compound; symmetry; case; functional; distance between Ga and its nearest neighbor Se in the 0 charge state [Å]; Ga dopant offset from the lattice site at q = 0 [Å]; distance between Ga and its nearest neighbor Se in the -2 charge state [Å]; Ga dopant offset from the lattice site at q = -2 [Å]
arsenic selenide (As2Se3); C2/m, monoclinic; Ga replacing As, Wyckoff letter i, multiplicity 4, bonded to 6 Se, mean bond length 2.68 Å; r2SCAN+rVV10; 2.50; 0.04; 2.43; 0.60